Calculated properties

Calculations on tetragonal LaPt2Si2 (P4/nmm, #129) with PET-MAD-S 1.6 (machine-learned potential) yield an average volume per atom of 18 A^3/atom.
With r2SCAN, we obtain for the (110) facet of orthorhombic TiTaSi4 (F222, #22) (6.2 Å thick film) an average nearest-neighbor distance of 2.438 Å, a geometric slab thickness excluding atomic radii of 5.636 Å and a separation of the closest pair of atoms of 2.367 Å.
Calculations on the (11-20) facet of hexagonal AuAg (P-6m2, #187) (10.2 Å thick film) with PBEsol yield a vacuum work function of 4.4 eV.
With vdW-DF-cx, we obtain for a sheet of CdCl2 (R-3m) (1 layer) a heat of formation of -1.3 eV atom⁻¹.
With PBEsol, we obtain for the (001) surface of galena (PbS) (Fm-3m) (11.8 Å film) a surface energy per unit area of 0.2 J m-2.
Calculations on the (100) surface of MoFeAl (I4mm) (5.7 Å film) with PBEsol (remark: doubtful) yield an average DOS within approximately ±0.2 eV of the Fermi level of 1.123 states/eV per atom.
Calculations on monoclinic TlAg3Se2 (C2/m, #12) with r2SCAN yield a calculated energy band gap of 0.7 eV.
Calculations on a sheet of SnSeS with HSE06@PBE (remark: doubtful) yield a CBM depth below vacuum of 5.0 eV.
With PBEsol, we obtain for the neutral Te self-interstitial in rhombohedral PtTe (R-3m, #166) (28-atom supercell at +1% (0001) epitaxial strain) a largest displacement of a host atom of 2.175 Å.
Calculations on tetragonal Mg2SnSiP4 (I-4, #82) with MACE-MPA-0 (machine-learned potential) yield a G_VRH of 28.66 GPa, a modulus of elasticity (Hill average) of 76.53 GPa, a highest Γ-point phonon frequency of the simulation cell of 407.7 cm⁻¹, a mixing enthalpy with respect to I-42d MgSiP2 and I-42d MgSnP2 of -8.266 meV/atom, a ν_VRH of 0.335 and a polycrystalline longitudinal elastic wave velocity v_l of 6.357 km s⁻¹.
Calculations on Al2AsSb (P3m1) with PET-MAD-S 1.6 (machine-learned potential) yield an elastic stiffness coefficient c44 of 26.83 GPa.
Calculations on a sheet of rhombohedral bismuth(III) telluride (Bi2Te3) (R-3m, #166) (1L nanosheet) with PBE+D3 yield a heat of formation of -0.2 eV atom⁻¹.
With rev-vdW-DF2, we obtain for the (100) facet of B27 titanium monosilicide (12.8 Å thick film) a calculated energy band gap of 0.0 eV. When bulk TiSi (Pnma) is measured, the band gap is 0 eV (metallic, no gap).
Calculations on a neutral S-site vacancy (site 1 of 3) in 6H-zinc(II) sulfide (P63mc, #186) (Zn-rich limit, 36-atom supercell) with PW91 (remark: doubtful: it includes the strain energy of another functional's geometry) yield an E_f of 2.1 eV.
Calculations on a neutral N-site vacancy (next to 3 Si) in tetragonal ZrSi5N8 (I-4, #82) (calculated in a cell of 28 atoms) with AM05 yield a total magnetization of the cell of 0.998 μ_B and a maximum spin magnetic moment on a single atom of 0.171 μ_B.
Calculations on Ti substituting for V in V2HfMoO8 (Cmmm) (1 in 4) with PBE yield a substitutional energy of -2.0 eV.
Calculations on the (10-10) facet of trigonal Hf2TaC3 (P-3m1, #164) (8.3 Å thick film) with PBEsol yield an average nearest-neighbor distance of 2.143 Å, a geometric slab thickness excluding atomic radii of 7.079 Å and a separation of the closest pair of atoms of 2.053 Å.
Calculations on monoclinic MgCd4ZnS6 (Pm, #6) with MACE-MPA-0 (machine-learned potential) yield a heat of formation of -0.8 eV atom⁻¹.
With optB88-vdW, we obtain for a neutral Se antisite on the Pb site in rhombohedral PbCdSSe (R3m, #160) (relative to the pure elements, supercell of 28 atoms) (remark: doubtful: it includes the strain energy of another functional's geometry) an E_f of 1.7 eV.
Calculations on monoclinic Sc2AlN3 (P21/m, #11) with PBEsol yield a calculated largest gap near E_F of 0.290 eV and a calculated gap between the highest occupied and lowest unoccupied levels of 0.290 eV.
With PBE, we obtain for the neutral Ge self-interstitial in cubic ordered Ge0.125Si0.875 (P-43m, #215) (Ge-rich limit, 32-atom supercell) an E_f of 3.8 eV.
With r2SCAN, we obtain for the (11-20) facet of NiAs-type nickel monotelluride (4.0 Å thick film) (remark: doubtful) an average DOS within approximately ±0.4 eV of the Fermi level of 1.025 states/eV per atom.
With PBEsol, we obtain for LiCaMg2 (P4/mmm) (remark: doubtful: it includes the strain energy of another functional's geometry) a heat of formation of -0.1 eV atom⁻¹.
With r2SCAN, we obtain for the (010) facet of orthorhombic Ga3PAs2 (Imm2, #44) (6.0 Å thick film) (remark: doubtful: it includes the strain energy of another functional's geometry) a surface energy per unit area of 0.8 J m-2.